Compound, Case, Method, Remark, ¹⁷O QCC (C_Q) [MHz]
"InGaZnO4 (amorphous, low density, 5.24 g/cm³)", "O atom (bonded to 3 In and 1 Zn; 3.34 Å from the defect) at interstitial H (charge +1; as a hydroxyl; nearest metals Zn at 2.4 Å, In at 2.5 Å, In at 2.7 Å, In at 2.7 Å and Zn at 3.6 Å)", HSE06 on r2SCAN geometries, such values missed their lab check; a learned potential made the glass, -3.69